{"compound": "orthorhombic S4Sn2U", "space_group": "Pbam", "method": "r²SCAN+rVV10 shifted to the HSE06 gap", "n (E ∥ a, λ = 589 nm)": 2.98, "index of refraction for b-polarized light (589 nm)": 2.72, "index of refraction along c at a wavelength of 589 nm": 3.25}